Computed values

Calculations on tetragonal AuCoP (space group #129) (same cell size and shape as RhCoP) with PBEsol+DMFT yield a largest long-lived d-shell local moment in the paramagnetic state of 0.098 Bohr magnetons, a largest instantaneous d-shell magnetic moment of 1.319 Bohr magnetons and a mass enhancement factor of 1.148.

With r2SCAN+SOC, we obtain for rhombohedral Al3Ca2Pd (space group #166) a heat of formation of -0.57 eV per atom.

With LDA, we obtain for Pb4SSe2Te (space group R3m) a heat of formation of -0.49 eV per atom.

With r2SCAN, we obtain for YSc6InN8 (space group Cmmm) an electron effective mass m* of 0.31 m0.

With HLE16, we obtain for HfGeO4 (space group I41/amd) a calculated electronic band gap of 5.01 eV.

Calculations on MgInAlSe3S (space group P1) with PBEsol (remark: doubtful) yield a harmonic average of the effective mass of holes over crystal directions of 1.271 m0.

With HSE06, we obtain for SrAu5 (space group F-43m) a calculated electronic band gap of 0.00 eV.

With PBEsol, we obtain for hexagonal GeRhSc (space group #189) (same cell size and shape as ScCuGe) a density of states within about 0.2 eV of the Fermi energy of 0.410 states/eV per atom.

With PBEsol, we obtain for Mg3Hg4S5Se2 (space group R3m) (remark: without LO-TO splitting) a highest Γ-point phonon frequency of 365 1/cm.

Calculations on orthorhombic AgCoInPd (space group #47) with PBEsol (remark: doubtful: it relaxed to a cell whose proportions differ from the given one's by over 8%) yield a density of states within about 0.2 eV of the Fermi energy of 0.942 states/eV per atom, a mean carrier speed at the Fermi energy of 1.976 10⁵ m/s, a spin polarisation in the vicinity of the Fermi level of -74.47 %, a shear modulus (VRH average) of 47.20 GPa, a Young's modulus (Voigt–Reuss–Hill average) of 127.9 GPa and a maximum local spin moment of 1.207 Bohr magnetons.

Calculations on orthorhombic Cd2S3TeZn2 (space group #38) (at 4 GPa) with PET-OMat-S (machine-learned potential) yield a volume per atom of 23.7 A^3/atom.

Calculations on monoclinic Ga2O3 ((100) biaxial strain, ε = -2.4%) with r2SCAN (remark: without LO-TO splitting) yield a highest Γ-point phonon frequency of 786 1/cm. Measurements on unstrained Ga2O3 (β, C2/m) find a highest zone-centre phonon of 766.7 cm⁻¹ (298 K, Ag(10), highest Raman-active mode).

With PBEsol, we obtain for tetragonal CuNaSe4SnZn (space group #82) a shear modulus (VRH average) of 13.19 GPa, a Young's modulus (Voigt–Reuss–Hill average) of 36.27 GPa, an elastic stiffness c11 of 60.07 GPa, an elastic stiffness c12 of 42.76 GPa and an elastic stiffness c13 of 42.16 GPa.

With PET-OMAD-S (machine-learned potential), we obtain for Hf2NbCN2 (space group I4/mmm) a volume per atom of 11.3 A^3/atom.

Calculations on tetragonal Pt4Ru2Sc3Zr3 (space group #139) with SG4 (remark: doubtful) yield a mixing energy relative to Sc3RuPt2 and Zr3RuPt2 in the P4/mmm structure of -9.935 meV atom⁻¹.

With r2SCAN, we obtain for CsClF6 (space group R-3m) (-2% uniaxial strain along [11-20]) (remark: without LO-TO splitting) a highest Γ-point phonon frequency of 600 1/cm.

With rVV10, we obtain for rhombohedral HI2La (space group #160) an elastic stiffness c33 of 34.81 GPa, an elastic stiffness c44 of 7.93 GPa and a ν_VRH of 0.258.

With PBEsol, we obtain for cubic Au4LaSb (space group #216) a lowest zone-center optical phonon frequency (negative if imaginary) of 38.18 1/cm.

With HSE06, we obtain for cubic AuGeZn (space group #216) a heat of formation of -0.06 eV per atom.

With PBEsol, we obtain for orthorhombic CaSe3 (space group #63) a volume per atom of 25.6 A^3/atom.

With HSE12s, we obtain for orthorhombic GeZn3Zr2 (space group #25) a volume per atom of 17.2 A^3/atom.

Calculations on orthorhombic F2OTe (space group #29) with r2SCAN+D3(BJ) (remark: without LO-TO splitting) yield a highest Γ-point phonon frequency of 757 1/cm.

With HISS, we obtain for laitakarite (Bi4Se3) (space group #166) ((0001) biaxial strain, ε = +1%) a calculated electronic band gap of 0.00 eV.

Calculations on trigonal Hf2SSe3 (space group #164) with MS0 (remark: doubtful: it includes the strain energy of another functional's geometry) yield a mixing energy relative to HfS2 and HfSe2 in the P-3m1 structure of 2.564 meV atom⁻¹.

Calculations on tetragonal NbPd2Zr3 (space group #123) with LDA yield a density of states within about 0.2 eV of the Fermi energy of 1.091 states/eV per atom.

With WC, we obtain for BaCaS2 (space group R-3m) (+0.8% biaxial strain in the (0001) plane) a total energy per atom referenced to zero strain of 0.964 meV atom⁻¹ and an average in-plane stress (σxx + σyy)/2 (tensile > 0) of 0.698 GPa.

Calculations on tetragonal Mo3Nb (space group #123) with PET-OMAD-S (machine-learned potential) yield an elastic stiffness c44 of 63.93 GPa, a ν_VRH of 0.342, a longitudinal sound velocity vl (polycrystalline) of 5.822 km/s, a transverse elastic wave velocity in the polycrystal of 2.852 km/s and a Debye temperature from elastic constants of 379.9 K.

Calculations on rhombohedral Cd3Hg2Se5 (space group #160) ((10-10) biaxial strain, ε = +1%) with AM05 yield a calculated electronic band gap of 0.00 eV.

With vdW-DF3-opt2, we obtain for tetragonal CuHfMoTi (space group #99) a calculated electronic band gap of 0.00 eV.

Calculations on Ba2YAu5S6 (space group C2/m) (on the lattice of Ba2YAg5S6) with PBEsol (remark: without LO-TO splitting) yield a highest Γ-point phonon frequency of 321 1/cm.

Calculations on monoclinic Cu2NiSn4 (space group #12) (uniaxially strained by +2% along [001]) with PBEsol (remark: without LO-TO splitting) yield a highest Γ-point phonon frequency of 226 1/cm.

With r2SCAN, we obtain for CoAl4 (space group I4/mmm) (+3.38% shear strain between [110] and [001]) an electron-phonon coupling strength λ of 0.317 and an electron mean free path λ (300 K) of 13.28 nm.